Simulation summary

V₆C₂N (space group P3̄1m), (0001)-oriented surface by DFT-r2SCAN -> work function 4.84 eV
BaPd2Bi (space group Pmmn), (001) surface by DFT-r2SCAN -> surface energy 0.49 J/m²